DFT results

## cubic CdPo (cadmium polonide) in F4̄3m, (110) surface, t_film = 11.8 Å
N12-SX results
calculated minimum direct band gap: 1.153 eV

## Y2Al3Si2 in C2/m, (100) surface, 19.8 Å film
DFT (PBEsol) results
near-Fermi-level density of states (DOS, window half-width ≈ 0.2 eV): 0.430 states/eV per atom

## K2GeF6 in P-3m1, neutral F vacancy, 27-atom cell, from the pure elements
vdW-DF-cx results
remark: doubtful: it includes the strain energy of another functional's geometry
E_form: 4.85 eV

## inverse Heusler CoFe₂Ge, substitutional scandium on the iron site (next to 4 Fe and 4 Ge), substituted fraction x = 1/16
DFT (r2SCAN) results
substitution energy E_sub: 0.00 eV

## monoclinic Ba₃Ge₂In₄ in C2/m
DFT (PBEsol) results
cell volume per atom: 30.4 A^3/atom

## cubic OZr₄ in Pm3̄m, neutral zirconium monovacancy (14-fold site), 40 atoms/cell
DFT (r2SCAN) results
mean outward NN displacement Δr around the defect: 0.018 Å
maximum host-atom displacement Δr_max: 0.065 Å

## CdHgZn6Te8 in Cm
DFT (PBEsol) results
reciprocal of the direction-averaged inverse hole effective mass: 0.191 mₑ

## Na3GaF6 in R-3, neutral Na vacancy (site 1 of 2), 30-atom cell
DD-RSH-CAM results
calculated energy gap between occupied and unoccupied states: 0.000 eV
net magnetic moment of the simulation cell (spin only): 1 Bohr magnetons
highest spin moment of any atom: 0.176 Bohr magnetons

## monoclinic Ga₂O₇Ti₂ (010) in P2₁/c, t_film = 9.8 Å
WC results
remark: doubtful: it includes the strain energy of another functional's geometry
E_surf: 0.96 J/m2

## Al₇Ca₃Mg₂, slab model of the (100) surface, ~14 Å thick, indexed on the ordered crystal's axes, outermost Al replaced by Ga
DFT (r2SCAN) results
remark: doubtful: a label or description may not fit the structure that was computed
electron work function: 3.38 eV

## tetragonal Ba₃In₄Ir₄ in I4̄2m, neutral barium monovacancy, 33 atoms/cell
DFT (r2SCAN) results
mean outward NN displacement Δr around the defect: -0.181 Å
maximum host-atom displacement Δr_max: 0.403 Å

## triclinic Ge₄SiSn in P1, substitutional lead on the tin site (next to 2 Ge and 2 Si), substituted fraction x = 1/4
PET-OMat-S (machine-learned potential) results
substitution energy E_sub: 0.64 eV

## orthorhombic ordered Sn₀.₅Ge₀.₅O₂ in Cmmm
DFT (r2SCAN) results
calculated largest energy gap near the Fermi level: 1.833 eV
calculated energy gap between occupied and unoccupied states: 1.833 eV

## monoclinic F₈MgY₂ (001) in C2/m, t_film = 4.3 Å
DFT (r2SCAN) results
E_surf: 0.43 J/m2

## Rh2As2TeSe in P21
DFT (PBEsol) results
electron band mass: 0.38 mₑ

## cubic Br₆Cs₂Np in Fm3̄m
vdW-DF2 results
remark: not the ground state
highest spin moment of any atom: 3.215 Bohr magnetons

## cubic Mo₃NPd₂ (001) in P4₁32, t_film = 6.8 Å
DFT (r2SCAN) results
calculated bandgap energy: 0.00 eV

## Ba3Pt4Zn7 in P-1, neutral Zn interstitial, 28-atom cell
DFT (LDA) results
near-Fermi-level density of states (DOS, window half-width ≈ 0.4 eV): 0.425 states/eV per atom

## tetragonal AlAu₂CaGa (100) in P4/nmm, t_film = 8.6 Å
DFT (r2SCAN) results
remark: doubtful
near-Fermi-level density of states (DOS, window half-width ≈ 0.2 eV): 0.359 states/eV per atom

## monoclinic IrSnTe₄ (010) in C2/m, t_film = 8.2 Å
MS-PBEl results
remark: doubtful: it includes the strain energy of another functional's geometry
E_surf: 0.57 J/m2

## triclinic Cu₂MgZn₁₀ in P1̄, neutral zinc monovacancy (14-fold site), 26 atoms per supercell, pure elements as reference
DFT (PBEsol) results
E_form: 0.57 eV

## Ba6PtS5 in C2/m, (010) surface, 6.7 Å film
DFT (PBEsol) results
calculated minimum direct band gap: 0.882 eV

## monoclinic ordered FrNa₀.₅Li₁.₅P in Pm
DFT (PBEsol) results
remark: doubtful
reciprocal of the direction-averaged inverse hole effective mass: 0.412 mₑ

## tetragonal CuRu₄Ti₅ in P4/m
DFT (PBEsol) results
enthalpy of formation: -0.60 eV/atom

## trigonal ordered Ba₀.₇₅Sr₀.₂₅Mg₂ in P3m1, substitutional potassium on the barium site (next to 3 Ba, 12 Mg and 1 Sr), substituted fraction x = 1/9
PET-MAD-S 1.6 (machine-learned potential) results
substitution energy E_sub: 0.81 eV

## orthorhombic ordered CoNiGe₀.₅Si₁.₅ (110) in Fmm2, t_film = 8.8 Å
DFT (LDA) results
calculated bandgap energy: 0.00 eV

## AgAu₂GeSr, slab model of the (010) surface, thickness ≈ 9 Å, indexed as {100} in the underlying tetragonal cell, Pb substituted for the outermost Ge
DFT (PBEsol) results
electron work function: 3.55 eV

## triclinic Ga₂RaSe₆Si in P1, neutral copper at an interstitial site, 30 atoms per supercell, pure elements as reference
DFT (r2SCAN) results
E_form: 2.19 eV

## orthorhombic Cu₂GeS₃ (copper germanium sulphide) in Imm2, substitutional bismuth on the germanium site, substituted fraction x = 1/5
DFT (r2SCAN) results
lattice parameter along the a axis: 3.832 Å
b: 11.14 Å
lattice constant c: 5.299 Å
average distance from the dopant site to its 4 nearest neighbors: 2.661 Å
relative change in volume per atom: 3.024 %

## hexagonal C₂Mn₃Zn in P6₃/mmc, substitutional chromium on the manganese site (3-fold site), substituted fraction x = 1/24
hybrid DFT (HSE06) results
near-Fermi-level density of states (DOS, window half-width ≈ 0.4 eV): 0.277 states/eV per atom
spin polarisation near the Fermi level: 0.35 %
net magnetic moment of the simulation cell (spin only): 64.82 Bohr magnetons
highest spin moment of any atom: 3.066 Bohr magnetons

## AgCuLa, slab model of the (110) surface, ~8 Å thick, indexed on the ordered crystal's axes, outermost La replaced by Y
DFT (r2SCAN) results
electron work function: 2.68 eV

## monoclinic ordered In₀.₂₅Al₀.₇₅Sb (010) in Cm, t_film = 6.6 Å
hybrid DFT (HSE06) results
calculated bandgap energy: 0.60 eV